When tetragonal K2Cd2Cl3I3 in P-4m2 is calculated with GGA-PBE (remark: doubtful), the harmonic mean of the directional hole effective masses is 5.186 m0.
In the lab, unstrained TiO2 (anatase, I41/amd) shows a hole mass of 0.8 m_e (298 K). We ran mBJ on anatase TiO2 in I41/amd (-1.5% biaxial strain in the (100) plane) and found that its harmonic mean of the directional hole effective masses is 1.859 m0.
We ran LDA on GaAl3O6 in R3 and found that its harmonic mean of the directional hole effective masses is 1.727 m0.
We ran GGA-PBE on Sn2Ge3SiN8 in Pm (+2% biaxial strain in the (001) plane, other dimensions held) (remark: doubtful) and found that its harmonic mean of the directional hole effective masses is 1.941 m0.
We ran GGA-PBEsol on rhombohedral Sr2BiTaO6 in R-3 and found that its harmonic mean of the directional hole effective masses is 0.483 m0.
We ran r²SCAN on sarcopside-type Ni3P2O8 in P21/c (at 9 GPa) (remark: doubtful) and found that its harmonic mean of the directional hole effective masses is 1.851 m0.
We ran PBEsol+D3(BJ) on monoclinic Al4S3Se3 in P2/m (-0.75% uniaxial strain along [100]) (remark: doubtful) and found that its harmonic mean of the directional hole effective masses is 0.585 m0.
When tetragonal Sc2TaBiO8 in I-4 is calculated with r2SCAN+rVV10, the harmonic mean of the directional hole effective masses is 1.924 m0.
When monoclinic Ga8P3As3Sb2 in Pm is calculated with r²SCAN, the harmonic mean of the directional hole effective masses is 0.138 m0.
We ran GLLB-SC on trigonal GeSiP2 in P3m1 (at 1 GPa) and found that its harmonic mean of the directional hole effective masses is 0.445 m0.
When orthorhombic K2Ca2Cl5Br in Cmmm is calculated with LDA (VWN) (remark: doubtful), the harmonic mean of the directional hole effective masses is 1.539 m0.
When orthorhombic ScTaO4 in Cmmm is calculated with LAK, the harmonic mean of the directional hole effective masses is 2.082 m0.
When trigonal LaAlSc2O6 in P-3m1 is calculated with LDA, the harmonic mean of the directional hole effective masses is 1.260 m0.
We ran PBE+U on monoclinic CuScW2O8 in P2 (remark: doubtful) and found that its harmonic mean of the directional hole effective masses is 2.727 m0.
We ran GGA-PBE on tetragonal LuCuSSe in I4_1md and found that its harmonic mean of the directional hole effective masses is 0.716 m0.
When AlNbO4 in Imm2 is calculated with GGA-PBEsol (remark: doubtful), the harmonic mean of the directional hole effective masses is 1.587 m0.
We ran LDA on trigonal Ge2Ga2O5 in P-3m1 (at 1 GPa) and found that its harmonic mean of the directional hole effective masses is 0.985 m0.
When monoclinic ScGaO3 in Cm (-0.8% biaxial strain in the (010) plane) is calculated with r²SCAN (remark: doubtful), the harmonic mean of the directional hole effective masses is 1.952 m0.
When trigonal CaMg2Sb2 in P-3m1 (on the lattice of CaMg2Bi2) is calculated with r2SCAN+D4, the harmonic mean of the directional hole effective masses is 0.248 m0, the Hill-averaged shear modulus G_H is 26.68 GPa, the Hill Young's modulus E_H is 63.88 GPa, the elastic constant C11 is 75.11 GPa and the elastic constant C12 is 21.53 GPa.
We ran GLLB-SC on trigonal Ga3P2As in P3m1 (+1.5% shear strain between [11-20] and [0001]) and found that its harmonic mean of the directional hole effective masses is 0.204 m0.
We ran TASK on tetragonal Be2TeS in P-4m2 and found that its harmonic mean of the directional hole effective masses is 0.341 m0.
When Zr3HfO8 in P-4m2 (-1% biaxial strain in the (001) plane) is calculated with GGA-PBEsol (remark: doubtful), the harmonic mean of the directional hole effective masses is 1.186 m0.
When CdB2ZrO6 in R-3 is calculated with GGA-PBE, the harmonic mean of the directional hole effective masses is 1.242 m0.
When tetragonal Cs2SnGeBr6 in P4/m (+0.8% biaxial strain in the (100) plane) is calculated with GGA-PBEsol (remark: doubtful: the gap is so narrow that the bands may be inverted), the harmonic mean of the directional hole effective masses is 0.036 m0.